PBE0-D3(BJ)/SMD//B3LYP-D4 gives the aqueous oxidation of the Si-Si bond of SiH(OH)-SiH2 in the ring SiH(OH)(SiH2)5 (a cluster model of amorphous silicon) by peracetic acid (stepwise oxidation mechanism, 3 additional explicit waters, etchant concentration 1 mol/L) (remark: this method missed its lab check; the change with temperature is unreliable) a log10 k (Eyring, per bond, k in s⁻¹, 80 °C, 1 M etchant) of 0.7.
DD-PBE0 gives Si substituting for Hf at the (100) twin boundary in monoclinic HfO2 (charge 0, one solute atom per 1.10 nm²) (remark: not checked against measurements) a Rice-Wang strengthening energy per solute atom (positive = strengthening, negative = embrittling), solute in its most stable site on either fracture surface of -1.48 eV.
transition-state theory on RPBE//r²SCAN+rVV10 gives the etch step (*Si)SiCl3 + Cl(g) → *Si• + SiCl4(g) (Cl• breaking the last Si-Si back bond; once the site has reacted with 2 HCl) on dimer-reconstructed Si(100)-(2×1) surface with each dimer atom capped by one H (simulation cell with a 1.18 nm² cross-section parallel to the surface) (remark: r2SCAN+rVV10 missed its lab check on barriers; a barrierless path may exist; semilocal DFT tends to lower or remove radicals' barriers; the path was followed in a higher electronic state) a log10 of the surface reaction rate constant in s⁻¹ at 25 °C, from the adsorbed state of 6.2 and a log10 of the surface reaction rate constant in s⁻¹ at 250 °C, from the adsorbed state of 8.8.
LAK on r²SCAN geometries gives an O atom (bonded to 1 In, 1 Ga and 2 Zn; 2.44 Å from the defect) at an O vacancy (charge +2; the missing O was bonded to 1 In and 2 Ga; nearest metals In at 2.3 Å, Ga at 2.3 Å, Ga at 2.4 Å, In at 2.9 Å and In at 3.4 Å) in amorphous phase of In-Ga-Zn-O with 3:2:1 cation stoichiometry (remark: such values missed their lab check; a learned potential made the glass; includes a lasting rearrangement of the glass) a ¹⁷O quadrupole coupling constant (C_Q) of -3.75 MHz.
rev-vdW-DF2 predicts that the band of the O-H stretch of hydrogen-bonded OH bonded to Si (one mode per cell) at the reacting site after the step O-HfCl3* + H2S → O-HfCl2(SH)* + HCl (earlier: HfCl4 binds at O-H and loses Cl as HCl) on α-cristobalite SiO₂(101) slab bearing 4.9 single silanols (≡Si-OH) per square nanometer of surface (cell covering 1.6 square nanometres) (remark: not checked against measurements; the product may have lower forms) has an IR intensity per cell with the field normal to the surface of 230 km/mol.
one-shot HSE06 on r²SCAN+rVV10 orbitals and geometries gives a free-standing (100) film of 6 cation layers cut from body-centred tetragonal (P42/mnm) GaN (indexed on a 5.5 × 5.5 × 3.2 Å cell, 2×1 cell, with 4 H2O taken up on each face per 35 Å² cell) (remark: not checked against measurements; sensitive to the arrangement of H) an IP − IP_bare (each from the bulk valence band edge and averaged over both faces) of -1.52 eV.
DFT-PBEsol gives diffusion of N along the coincidence interface between Ir(111) and Ti-terminated TiN(111) (16:13 surface unit cells, twist angle 13.9°, in-plane strain in TiN of 0.8% and 0.8%) (remark: the same calculation in r2SCAN missed its lab check; an idealized interface) a relative energy of substitutional N, referenced to the most stable N state there of 1.14 eV and an interstitial nitrogen energy relative to the most stable nitrogen state there of 0.00 eV.
r²SCAN+rVV10 predicts that (111)-oriented polar orthorhombic Hf₀.₅Zr₀.₅O₂ (space group Pca2_1) between short-circuited (0001)-oriented ruthenium electrodes (6 cation planes thick, ordered alloy, hcp Ru strained to fit the film, abrupt single-domain model, polarization counted from cubic fluorite, with Mg in place of all the outermost cations and 1 O removed for each outermost cation at its top interface) (remark: not checked against measurements) has a ferroelectric modulation of the two-interface mean electron barrier (P↑ minus P↓) of -0.44 eV, an energy per unit area for upward polarization relative to downward of 0.00 J/m² and a first-order estimate of the voltage applied to the top electrode for equal stability of both polarities of 0.00 V.
PBEsol on HSE06 geometries gives the S_{O} defect in monoclinic ZrO₂ in #14 (charge -1, spin 1/2, on the O site with 3 Zr at a mean 2.09 Å, about C1 symmetry, nucleus: Zr with 7 O at 2.06 to 2.30 Å, 5.63 Å from the atom with the most spin) (remark: hardly checked against measurements for such a metal; much of the isotropic part may be the PAW potential's error; the isotropic part is numerically unsure by about 3 MHz; the orbital term is left out, and may be large; the isotropic part lacks core polarization) a ⁹¹Zr Fermi contact term A_iso of -6.00 MHz.
DFT-HSE06 gives F_{O}–Fe_{Ga} in β-Ga₂O₃ (charge +1, spin 5/2, on the O site with 3 Ga at a mean 1.91 Å and the Ga site with 6 O at a mean 2.00 Å, about C1 symmetry, nucleus: Fe with 5 O at 1.93 to 2.10 Å and 1 F at 2.19 Å, part of the defect and with the most spin) (remark: transition-metal guests' couplings missed their lab check; the orbital term is left out, and may be large) an isotropic hyperfine constant a of iron-57 of -19.9 MHz and an axial component T of the ⁵⁷Fe hyperfine tensor (A∥ = a_iso + 2T) of 0.15 MHz.
DFT-PBEsol predicts that polar orthorhombic (Pca21) HfO2 with Sr on 3.12% of the cation sites and Mo on 3.12% of the cation sites (stress-free, one quasi-random Hf30SrMoO64 cell, uniform polarization reversal with oxygen crossing the cation planes, through Pbcm) (remark: not checked against measurements) has a switching barrier Eb of 155.0 meV per formula unit, an energy of the switched state relative to the initial state, with the dopant sites unchanged of 1.4 meV per formula unit and a half the switched polarization along c of 68.2 μC/cm2.
optB88-vdW//rev-vdW-DF2 predicts that BH₃* → BH₂* + H* on Ir(111) precovered with 21.3 B/nm² (1.03 nm² of surface per periodic cell) (remark: the same calculation in rev-vdW-DF2 missed its lab check on clean surfaces' barriers; the surface itself rearranges; the layer rearranges into a higher form than its reference, and a lower one may exist; the search may have missed a lower arrangement of the layer) has a transition-state energy relative to the adsorbed reactant of 0.32 eV, an Ea of the reverse step, with the products adsorbed apart as the reference of 1.22 eV and a TS energy vs. gas-phase reactant of -1.79 eV.
LC-ωPBE-D3(BJ)/SMD//B3LYP-D4 gives the aqueous oxidation of the Al-P bond of Al(OH)2(H2O)-PH2 (a cluster model of AlP) by H2O2 (3 further explicit waters, etchant at 1 mol/L, multistep oxidation) (remark: this method missed its lab check; includes the metal's uptake of water; the metal may hold too few waters) a G(reactant complex) − G(separated reactants) at 25 °C of -7.0 kJ mol⁻¹, a ΔG(TS1) vs. separated reactants (H transfer, 25 °C) of 31.4 kJ mol⁻¹, a Gibbs energy of the first intermediate relative to the separated reactants, with the bond whole and no new group other than water on the metal, 25 °C of -24.7 kJ mol⁻¹, a relative free energy of TS2 at 25 °C (Al-O bond formation, separated reactants taken as zero) of -20.5 kJ mol⁻¹, a relative free energy of the bond-intact second intermediate bearing a new non-aqua ligand on the metal (25 °C, sum of isolated reactants set to zero) of -32.6 kJ mol⁻¹ and a TS3 Gibbs energy vs. free reactants (2 H transfers, 25 °C) of -16.5 kJ mol⁻¹.
harmonic transition-state theory on RPBE//rev-vdW-DF2 predicts that the reaction HCOOH* → HCOO* + H* on Ru(0001) precovered with 1.3 hfac per nm² (1.59 nm² cell, hfac: hexafluoroacetylacetonate) has a log10 of the reverse rate coefficient in s⁻¹ per surface site at 300 °C, for unit coverages of the reacting species of 3.7.
r²SCAN+rVV10 predicts that rutile-structured TiO₂ with P-for-Ti and N-for-O substitutions (1 and 1, respectively, per 16-f.u. supercell) (most stable ordering identified (Cm), optimized at zero stress) (remark: not checked against measurements; the rutile cell is partly reconstructed; the rutile cell can't hold a distortion that may lower it) has a computed electronic band gap of 2.31 eV.
G0W0@ωB97X-D3(BJ)//ωB97X-D3(BJ) gives gaseous SbCl2(OMe) (name: dichloro(methoxo)antimony) (remark: not checked against measurements) an electron binding energy of occupied level 14, numbered downward from the highest with degenerate levels taken together of 24.7 eV, an electron binding energy of occupied level 15, numbered downward from the highest with degenerate levels taken together of 25.5 eV and an electron binding energy of occupied level 16, numbered downward from the highest with degenerate levels taken together of 31.0 eV.